Compound & Space group & System & Method & Remark & Result \\
\hline
Ca2V2Ni11Pd & I4/mmm & at 2 GPa & PET-OMAD-S (machine-learned potential) & - & mean atomic volume 12.2 A^3/atom \\
Sn3SeTe2 & P-3m1, #164 & +0.5% uniaxial strain along [0001] & DFT (r2SCAN) & - & lowest optical phonon frequency at Γ (imaginary shown as negative) -63.39 cm^-1 \\
Fe2Hf & Fd-3m, #227 & spins tetrahedral & HSEsol & doubtful & total energy with respect to the ferromagnetically initialised state 411.7 meV per Fe atom \\
Ba4Au2SbP & P2/m & - & DFT (PBEsol) & - & shear sound speed (polycrystalline) 1.275 km/s; elastic Debye temperature θD 127.8 K \\
LiPtSn & F-43m & - & DFT (PBEsol) & - & heat of formation -0.53 eV per atom \\
In2AlPAs2 & P3m1 & at 3 GPa & DFT (PBEsol) & - & electron effective mass m* 0.06 m_e \\
Cu5In4Co & P3m1, #156 & on the lattice of CoAg4Cu5 & DFT (r2SCAN) & doubtful & spin polarization near the Fermi level -23.77 % \\
anti-K2NiF4-type Bi2Ca4O & - & +1.5% biaxial strain in the (100) plane & SOGGA11-X & - & calculated E_gap 2.85 eV \\
Bi2Ba2O5 & P21/c, #14 & at 3 GPa & DFT (PBEsol) & - & electron effective mass m* 0.54 m_e \\
C6H6N4O2 & P-1 & +3% biaxial strain in the (001) plane & HSE06+D3 & - & calculated minimum direct band gap 4.070 eV; strain-induced change in total energy 1.078 meV atom⁻¹; ⟨σ∥⟩ (tension positive) 0.755 GPa \\
TiCr2Te2Se2 & Cm, #8 & -1.5% uniaxial strain along [100] & DFT (r2SCAN) & - & magnetic moment 1.12 μB per atom \\
hexagonal close-packed elemental ruthenium & - & +0.8% biaxial strain in the (0001) plane & DFT (PBEsol) & - & lowest optical phonon frequency at Γ (imaginary shown as negative) 201.9 cm^-1 \\
SrCsH3 & Pm-3m, #221 & +2% uniaxial strain along [001] & DFT (PBEsol) & - & calculated minimum direct band gap 2.524 eV \\
ZrUCsTe5 & Pmma, #51 & +0.75% shear strain between [001] and [010] & DFT (PBEsol) & doubtful & magnetic moment 0.21 μB per atom \\
BiSn4Ca2Sb3 & Pm, #6 & at 8 GPa & DFT (PBEsol) & - & maximum distance from Bi to its first-shell neighbors 3.491 Å; volume strain εV -11.84 % \\
WMoZrN3 & Imm2, #44 & - & hybrid DFT (HSE06) & - & calculated E_gap 0.00 eV \\
Ru2LaGeSi & I4mm, #107 & - & DFT (LDA) & - & mean density of states in a window of roughly ±0.2 eV centred on EF 0.449 states/eV per atom \\
Zn3Ni2Nb2 & C2/m, #12 & +2% uniaxial strain along [010] & WC & - & mean density of states in a window of roughly ±0.2 eV centred on EF 0.646 states/eV per atom \\
Li4BaAs2 & R-3m, #166 & - & DFT (r2SCAN) & - & heat of formation -1.01 eV per atom \\
PbV4C2As & P-6m2, #187 & - & DFT (PBEsol) & - & stiffness matrix element C33 281.1 GPa; stiffness matrix element C44 94.57 GPa; Poisson's ratio from the Hill-averaged bulk and shear moduli 0.275; isotropic aggregate VP 5.999 km/s; shear sound speed (polycrystalline) 3.341 km/s; elastic Debye temperature θD 475.5 K \\
NiCoTi2Si2 & R3m, #160 & +2% biaxial strain in the (0001) plane & TM & - & calculated E_gap 0.00 eV \\
dialuminum tritelluride & I41md, #109 & +3.6% uniaxial strain along [110] & SG4 & - & strain-induced change in total energy 1.853 meV atom⁻¹; tension-positive uniaxial stress 0.563 GPa \\
coesite (silicon(IV) oxide) & C2/c, #15 & -1.6% biaxial strain in the (010) plane & DFT (r2SCAN) & - & directional harmonic mean hole mass ⟨1/mh*⟩⁻¹ 3.413 m_e; strain-induced change in total energy 5.161 meV atom⁻¹; ⟨σ∥⟩ (tension positive) -4.082 GPa \\
GaHgZnV & Pmma, #51 & - & PET-OMat-S (machine-learned potential) & - & configurational energy (Pmmm ordering taken as zero) 16.71 meV atom⁻¹ \\